Simulation summary

compound; case; method; remark; result
InGaZnO4 (amorphous, low density, 4.75 g/cm³); O atom (bonded to 2 In, 1 Ga and 1 Zn at 2.03 to 2.21 Å), defect-free, quenched sample 1; r²SCAN with semicore states; "such values missed their lab check; a learned potential made the glass"; ¹⁷O NMR quadrupolar coupling parameter C_Q -1.51 MHz
an isolated pair of neutral Hf and Au atoms; lowest electronic state found, classical scattering by the repulsive part of the potential, by centre-of-mass energy; scalar-relativistic MP2; "not checked against measurements; less sure, as one determinant describes the pair poorly"; "σm at 100 eV 5.35 Å²; σm at 300 eV 3.60 Å²"
non-crystalline In–Ga–Zn oxide with [In]:[Ga]:[Zn] = 2:1:2; "O atom (neighbours Ga at 2.00 Å (which has 5 O), In at 2.15 Å (4 O), In at 2.28 Å (6 O), In at 2.41 Å (6 O); 3.18 Å from the defect) at an O vacancy (charge +1; the missing O was bonded to 2 In and 1 Ga; nearest metals In at 1.7 Å, In at 2.1 Å, Ga at 2.1 Å, Ga at 3.2 Å and Zn at 3.4 Å)"; HSE06 on r²SCAN geometries; "not checked against measurements; a learned potential made the glass; it may ionize in a larger cell; this form is never the stable one in HSE06"; "¹⁷O isotropic hfcc -55.0 MHz; smallest-magnitude principal value of the ¹⁷O hyperfine tensor -42.8 MHz; intermediate-magnitude principal component of the oxygen-17 hyperfine interaction -43.0 MHz; principal value of A(¹⁷O) with the largest magnitude -79.3 MHz"
antipolar orthorhombic (Pbca) ZrO2 with Gd on 6.25% of the cation sites and compensating vacancies on 1.56% of the O sites; clamped to the polar phase's (001) plane at -3% biaxial strain, in its own lowest orientation, one quasi-random Zr30Gd2O63 cell; r2SCAN; not checked against measurements; "smallest pseudocubic lattice constant 4.946 Å; intermediate pseudocubic lattice constant 5.133 Å; longest edge of the pseudocubic cell 5.337 Å"